magnesium zinc cobalt oxide (Mg₆ZnCoO₈) (P4/mmm); r2SCAN+U; hole mass (in the ab plane): 2.8 m_e
Ac₃PaP₂N₈ (P-3m1); r²SCAN; hole mass (in the ab plane): 1.9 m_e; hole mass (along c): 0.93 m_e
UTeO₅ (Pbcm); r2SCAN+rVV10; hole mass (along b): 1.6 m_e; hole mass (along a): 2.7 m_e; hole mass (along c): 3.7 m_e
strontium beryllium zirconium nitride (SrBeZr₂N₄) (Cmcm); r²SCAN; hole mass (along a): 0.72 m_e; hole mass (along c): 0.73 m_e; hole mass (along b): 2.5 m_e
α-Bi₂O₃ (P2₁/c); r²SCAN; hole mass (at 11° from c): 0.94 m_e; hole mass (at 11° from the normal to the bc plane): 1.5 m_e; hole mass (along b): 2.0 m_e
C₇H₄BrN (P2₁/c); r2SCAN+rVV10; hole mass (at 8° from a): 9.5 m_e; hole mass (at 8° from the normal to the ab plane): 19 m_e; hole mass (along b): 28 m_e
cesium potassium gallium fluoride (Cs₂KGa₃F₁₂) (R-3m); r²SCAN; hole mass (in the ab plane): 26 m_e; hole mass (along c): 30 m_e
Ag5PdF8 (I-4); r²SCAN; hole mass (in the ab plane): 7.3 m_e; hole mass (along c): 6.4 m_e